Diffusion of interstitial Ru in hafnium orthosilicate in I4_1/amd, No. 141 (path: the lowest for long-range travel along one line, charge +1) was studied in hybrid DFT (HSE06) (remark: a change of spin could lower the barrier; not checked against measurements), where its E_mig equals 1.38 eV and its ΔVm (> 0 if the migration barrier rises under compression) equals 2.1 Å^3. the gas-phase protolysis Sc(Me-amd)Cp2 + HI → Sc(Me-amd)CpI + CpH (Me-amd: N,N'-dimethylacetamidinate) was studied in r²SCAN-D4//ωB97X-D3(BJ) (remark: the same calculation in ωB97M-V missed its lab check on transition metals' reaction enthalpies), where its enthalpy change of the reaction at 298 K equals -24.4 kJ/mol. An O atom (neighbours Ga at 1.84 Å (which has 3 O), Ga at 1.84 Å (4 O), Zn at 2.04 Å (5 O); 2.45 Å from the defect) at an O vacancy with one H 2.3 Å away (charge 0; as H on metal; the missing O was bonded to 1 Ga and 2 Zn; the metals nearest to the vacant site are Ga at 1.6 Å, Zn at 2.0 Å, Zn at 2.7 Å, Ga at 3.0 Å and Ga at 3.7 Å) in amorphous InGaZnO4 of low density (5.53 g/cm³) was studied in LAK on r²SCAN geometries (remark: not checked against measurements; a learned potential made the glass; the structure isn't a minimum in HSE06; it may ionize in a larger cell; this form is never the stable one in HSE06), where its isotropic ¹⁷O hyperfine constant a_iso equals -41.1 MHz, its principal ¹⁷O HFCC (smallest in magnitude) equals -32.0 MHz, its principal ¹⁷O hyperfine coupling constant of intermediate magnitude equals -32.2 MHz and its principal value of A(¹⁷O) with the largest magnitude equals -59.2 MHz. Within PBEsol on HSE06 geometries, a C–Si defect pair (C_Al–Si_Al) in α-aluminium oxide (charge -1, spin 1/2, about C1 symmetry, nucleus: Si with 3 O at 1.61 to 1.63 Å and 1 C at 1.79 Å, part of the defect, 1.79 Å from the atom with the most spin) (remark: the isotropic part lacks core polarization) is found to have a ²⁹Si isotropic hf coupling (Axx + Ayy + Azz)/3 of 2.30 MHz and a ²⁹Si anisotropic hyperfine parameter b (with A∥ = a + 2b) of -2.83 MHz. Within r²SCAN on r²SCAN+rVV10 geometries, 2H-phase MoSe2 (P63/mmc) with 4.17% Ti-for-Mo substitution (dopant concentration 6.7×10²⁰ cm⁻³) (layered crystal in bulk form, neutral dopant superlattice, r2SCAN+rVV10 cell parameters of the undoped host, SOC excluded) (remark: the same calculation in HSE06 missed its lab check) is found to have a theoretical host band gap change from the same number of free holes alone (jellium countercharge, no dopant atoms) of 0.014 eV. Within hybrid DFT (HSE06), Te-site F in cubic cadmium telluride (minimum-energy configuration at every charge state) (remark: not checked against measurements) is found to have an Ω_rel for q = +1 with EF at the valence-band maximum of 6.6 Å^3, a relaxation volume of the defect with charge +1, electron chemical potential at the CBM of 20.4 Å^3, a lowest (most negative or least positive) strain derivative of the formation energy among defect orientations, (001) biaxial tension, charge state +1, Fermi level at the valence band maximum of -24 meV/%, an upper bound over defect orientations of the formation energy change per unit tensile biaxial strain in the (001) plane, charge +1, Fermi level at VBM of 14 meV/%, a strain derivative of the defect formation energy for uniaxial stress along [110] (tensile strain positive), charge state +1, EF at the VBM, minimum over defect orientations of -19 meV/% and a max ∂E_form/∂ε for [110] uniaxial stress, tension positive, maximum taken over orientations, charge state q = +1, εF = VBM of 33 meV/%. A Si atom (bonded to 2 Si at 2.33 to 2.34 Å, 1 Al at 2.37 Å and 1 Ge at 2.44 Å; bonded to the added Al; 1.7 Å into the Si0.75Ge0.25 from the Si0.75Ge0.25/SiO2 interface at the channel's upper face) at a Si dangling bond (backed by one Ge, one O and one Si) with Al in place of the Si (charge 0; 0.7 Å into the Si0.75Ge0.25 from the Si0.75Ge0.25/SiO2 interface at the channel's upper face) in a stack of HfO2/SiO2 gate stack on Si0.75Ge0.25(001) biaxially strained to Si was studied in r²SCAN ΔSCF on HSE06 geometries (remark: atoms' shifts narrowly missed their lab check; one small model of the interface; the alloy is an ordered stand-in; the frozen core made Si's shifts 12% too large in test molecules), where its ΔEB(Si 2p) relative to the same atom in the defect-free system equals -0.28 eV. A Ge–Ti defect pair (Ge_Zr–Ti_Zr) in monoclinic zirconium oxide in P2_1/c, No. 14 (charge +1, spin 1/2, about C1 symmetry, nucleus: Ti with 7 O at 1.84 to 2.44 Å, part of the defect, 2.02 Å from the atom with the most spin) was studied in DD-PBE0 on HSE06 geometries (remark: a lower, rearranged state exists), where its integrated spin magnetization in the atom's Voronoi volume equals -0.032 electrons. The band of the N-C stretch of CH2 bonded to C and N (mixed with the N-C stretch of CH3 bonded to N; the higher in wavenumber of 2 such; 3 modes per cell) at the reacting site after the step Si-H* + Hf(NEtMe)4 → Si-Hf(NEtMe)3* + HNEtMe on H-terminated Si0.5Ge0.5(100)-(2×1) (one H per dimer atom) (cell covering 1.2 square nanometres) was studied in DFT (PBEsol) (remark: not checked against measurements; one random arrangement of the alloy; the product may have lower forms), where its integrated IR absorption intensity per cell, polarised along the surface normal equals 9.1 km/mol. SiHCl3 on Si-terminated NbSi2(10-12) with 3.9 preadsorbed N(CH3)2 per nm² (1.53 nm² of surface per periodic cell) was studied in rev-vdW-DF2 (remark: this method missed its lab check on clean surfaces), where its adsorption energy E_ads (negative = bound) equals -0.40 eV. Within harmonic transition-state theory on rev-vdW-DF2, the reaction CuH* → Cu* + H* on Al/Cu-terminated θ-CuAl2(101) (remark: this method missed its lab check on barriers) is found to have a log10 of the forward rate coefficient in s⁻¹ at 200 °C of 12.1, a log10 of the forward rate coefficient in s⁻¹ at 300 °C of 12.2, a log10 of the forward rate coefficient in s⁻¹ at 400 °C of 12.4 and a log10 kb (s⁻¹ per site, unit coverages) at 300 °C of 11.0. Al(C2H5)3* + ZrCl4* → Al(C2H5)3Cl* + ZrCl3* on the Al-terminated D023 ZrAl3(110) surface was studied in rev-vdW-DF2 (remark: further bonds break past the saddle), where its length of the breaking Zr-Cl bond in the transition state equals 3.38 Å, its forming Al-Cl bond distance at the TS equals 3.33 Å, its absolute value of the transition-state imaginary frequency, frozen slab equals 65 1/cm, its net charge on the adsorbate at the saddle point (Bader partitioning) equals -1.95 e and its ZPE(TS) − ZPE(reactant state) equals -0.01 eV. Ag on C's site in C in Fd-3m (charge +1, spin 1, about C3v symmetry) was studied in r²SCAN on HSE06 geometries, where its sum of Ag atomic spin populations equals 0.30 electrons and its sum of C atomic spin populations equals 1.70 electrons. Within DFT (r2SCAN), H_O (one H on an O site) in amorphous In-W-Zn oxide with In:W:Zn = 3:1:2 (charge state -1, H bonded to In (1.74 Å), closest O 2.43 Å away from H) (remark: a learned potential made the glass; this method's wavenumbers just missed their lab check) is found to have a wavenumber of the stiffest harmonic H mode of 1700 1/cm and a net charge on H by Bader partitioning of -0.37 e. Zn-site Au in MgZn3Se4 in P-43m, No. 215 (ordered alloy) was studied in DD-RSH-CAM, where its nearest-neighbour distance dNN of Au (neighbour: Se), charge +1 equals 2.50 Å, its magnitude of the Au displacement from its lattice site for defect charge +1 equals 0.15 Å, its nearest-neighbour distance dNN of Au (neighbour: Se), charge -1 equals 2.58 Å and its magnitude of the Au displacement from its lattice site for defect charge -1 equals 0.01 Å. Within rev-vdW-DF2, the band of the Si-C stretch of CH3 bonded to two Si (one mode per cell) at the reacting site after the step SiMe3(NMe2) → SiMe3* + NMe2* on clean β-Si3N4(0001) surface (cell covering 1.5 square nanometres) (remark: such values missed their lab check in r2SCAN+rVV10; the product may have lower forms; less sure, as it couples to atoms that were held) is found to have a ν̃_harm of 610 1/cm. An O atom (neighbours Ga at 1.79 Å (which has 4 O), In at 2.13 Å (5 O), In at 2.17 Å (4 O); 2.68 Å from the defect) at an O vacancy (charge 0; the missing O was bonded to 1 In, 2 Ga and 1 Zn; nearest metals Ga at 1.5 Å, In at 1.9 Å, Zn at 2.0 Å, Ga at 2.4 Å and In at 3.2 Å) in amorphous InGaZnO_x (In/Ga/Zn molar ratio 2/1/3) was studied in r²SCAN with half a core hole (remark: such values missed their lab check; a learned potential made the glass), where its O K-edge absorption onset shift relative to the same atom without the defect equals -0.11 eV and its O K-edge XANES centroid shift (same atom, with defect minus without) equals -0.45 eV. Within HSE06 + one-dimensional multiphonon theory, a Ga-site vacancy in cubic gallium(III) phosphide (total magnetic moment 3 μB for q = 0 and 2 μB for q = -1) (remark: the spin is unsure; from an extrapolated curve; other routes probably dominate; such values missed their lab check badly, and real capture can be far faster) is found to have a direct MPE hole capture cross section at room temperature (initial charge -1) of 1e-14 cm², a direct MPE hole capture cross section at 150 K (initial charge -1) of 3.3e-15 cm², a direct MPE hole capture cross section at 450 K (initial charge -1) of 1.9e-14 cm², a Cp (300 K, direct multiphonon capture, defect charge q = -1 before capture) of 1.5e-07 cm³/s and an Ea of the hole-capture cross-section σp(T) around 300 K (initial charge state q = -1) of 0.04 eV. The reaction O-H* + O-Fe(C5H5)* → (O)2Fe* + CpH (later ligand exchange; following O-H* + FeCp2 → O-Fe(C5H5)* + CpH; the grafted Fe is bonded to one O and one OH of the surface) on amorphous SiO2 surface bearing 4.1 OH groups per nm² (cell cross-section 1.45 nm² parallel to the surface) was studied in HSE06-D3(BJ)//r²SCAN+rVV10 (remark: r2SCAN+rVV10 missed its lab check on barriers; a spin crossing wasn't calculated; a structure isn't fully relaxed; its electronic state is in doubt; may be largely strain; one patch of a glass that a learned potential made; the path was followed in a higher electronic state), where its activation energy equals 2.13 eV and its overall activation energy, largest rise from any state to a later one, with desorption included equals 2.13 eV. Within scalar-relativistic r²SCAN, a two-atom system of uncharged Lu and Hg in free space (lowest-energy electronic solution found) is found to have an energy of the HOMO with the atoms 1 Å apart of -4.02 eV, an energy of the HOMO with the atoms 1.1 Å apart of -4.15 eV, an energy of the HOMO with the atoms 1.2 Å apart of -4.29 eV, an energy of the HOMO with the atoms 1.3 Å apart of -4.42 eV, an energy of the HOMO with the atoms 1.4 Å apart of -4.50 eV and an energy of the HOMO with the atoms 1.5 Å apart of -4.26 eV. rock-salt MgO with 2 Y in place of Mg and 1 vacant Mg site in a 16 f.u. cell (minimum-energy configuration among those sampled, fully optimized, C2 symmetry, a ≤ b ≤ c in pseudocubic notation, monodomain, clamped-cell response at 0 K) was studied in DFT (PBEsol) (remark: not checked against measurements; r2SCAN+rVV10 misses the rise in permittivity seen in real (Be,Mg)O films), where its dielectric constant along c between fields of ±1 MV/cm equals 14.5, its induced polarization ΔPc (E ∥ c, 1 MV/cm) equals 1.20 μC/cm2 and its energy storage density at 1 MV/cm along c equals 0.60 J/cm³. Sc diffusion via vacancies in titanium disilicide in Fddd, No. 70 (at a Ti lattice site with a paired Ti vacancy, cell axes ordered a < b < c, rich limits bounded by the pure elements or by spontaneously forming vacancies, no competing compounds included) was studied in RPBE on r²SCAN geometries (remark: the same calculation in r2SCAN missed its lab check; an upper bound; diffusion in real samples may be far faster), where its activation energy for diffusion including vacancy formation in the titanium-rich limit equals 7.37 eV and its activation energy for diffusion including vacancy formation in the silicon-rich limit equals 5.83 eV. Within binary-encounter-Bethe (BEB) theory on Hartree-Fock orbitals with an ωB97M-V threshold, gaseous SeMe(SH) (name: methyl(sulfanyl)selenium) (remark: this method missed its lab check) is found to have a σ_max (total electron-impact ionization) of 11.2 Å². An O atom (bonded to 3 In; 3.19 Å from the defect) at an O vacancy holding two H (charge 0; as two H on metals; the missing O was bonded to 2 In, 1 Ga and 1 Zn; nearest metals Zn at 2.1 Å, Ga at 2.1 Å, In at 2.2 Å, In at 2.3 Å and In at 3.4 Å) in amorphous In-Ga-Zn oxide (In:Ga:Zn = 5:1:3) was studied in LAK on r²SCAN geometries (remark: such values missed their lab check; a learned potential made the glass), where its ¹⁷O NMR quadrupolar coupling parameter C_Q equals 4.82 MHz.